When CdMg3S4 (space group P-43m, No. 215) (-2.25% uniaxial strain along [001]) is calculated with HLE17, the calculated energy band gap is 3.71 eV.

We ran DFT-PBEsol on CuIn (space group P63/mmc) (-1.5% uniaxial strain along [1-100]) (remark: doubtful: the k-mesh, or the interpolation on it, may be too coarse; without LO-TO splitting) and found that its ω_max(Γ) is 243 cm⁻¹.

When ZnRhPtTi (space group I-4m2, No. 119) (on the lattice of TiPtNiZn) is calculated with mBEEF, the mean density of states in a window of roughly ±0.2 eV centred on E_F is 0.383 states/eV per atom and the Fermi velocity averaged over the Fermi surface is 6.046 10⁵ m/s.

When scandium(II) oxide (space group P63/mmc, No. 194) is calculated with optB86b-vdW (remark: doubtful), the Fermi velocity averaged over the Fermi surface is 3.564 10⁵ m/s.

When V2SiSb3 (space group P-4m2, No. 115) (on the lattice of Ti2SiSb3) is calculated with MS2, the mean density of states in a window of roughly ±0.2 eV centred on E_F is 0.476 states/eV per atom.

We ran DFT-PBEsol on Sc2O2Se (space group P-3m1, No. 164) and found that its hole effective mass (harmonic mean over directions) is 0.452 m_0, its G_VRH is 74.99 GPa, its E_VRH is 190.3 GPa, its elastic modulus C11 is 224.5 GPa and its elastic modulus C12 is 95.88 GPa.

When Y2InAl (space group Amm2) is calculated with DFT (r2SCAN), the theoretical density is 4.929 g/cm³, the mean NN distance is 2.966 Å, the lattice parameter along the a axis is 4.255 Å, the lattice parameter b is 4.490 Å, the c is 11.27 Å and the ⟨d_NN⟩ (Al site, 9-fold coordination) is 3.114 Å.

When TiGe2C3 (space group P63mc, No. 186) is calculated with DFT-PBEsol, the bulk modulus B_0 is 176 GPa.

We ran MS1 on Pb2Hg2SeTe3 (space group R-3m) (remark: doubtful) and found that its mean density of states in a window of roughly ±0.2 eV centred on E_F is 0.257 states/eV per atom.

We ran r2SCAN+rVV10 on AlW2Ta2 (space group I4/mmm, No. 139) and found that its formation enthalpy is -0.06 eV/atom.

We ran DFT (r2SCAN) on AlBAsSb (space group Pmm2, No. 25) (+3% uniaxial strain along [001]) and found that its lattice parameter along the a axis is 3.777 Å, its lattice parameter b is 3.825 Å, its c is 5.835 Å, its theoretical density is 4.618 g/cm³, its mean NN distance is 2.306 Å and its shortest B–X distance (X in the first shell) is 2.226 Å.

When Mn2Ga2Ge (space group P-3m1) is calculated with AM05, the formation enthalpy is -0.14 eV/atom.

We ran PBEsol+D3(BJ) on HgSnSrO2Br2 (space group Cm, No. 8) (remark: doubtful: it includes the strain energy of another functional's geometry) and found that its formation enthalpy is -1.61 eV/atom.

We ran Stillinger-Weber (force field) on ZnCd3Te4 (space group Pmm2, No. 25) (remark: without LO-TO splitting) and found that its ω_max(Γ) is 258 cm⁻¹.

When Pt2Nb (space group P6/mmm, No. 191) (at 12 GPa) is calculated with DFT-PBEsol (remark: without LO-TO splitting), the ω_max(Γ) is 209 cm⁻¹.

When TiAg2 (space group P6/mmm) is calculated with MACE-MPA-0 (machine-learned potential), the G_VRH is 30.57 GPa, the E_VRH is 82.24 GPa, the elastic modulus C11 is 150.0 GPa, the elastic modulus C12 is 73.55 GPa, the elastic modulus C13 is 43.65 GPa and the elastic modulus C33 is 174.0 GPa.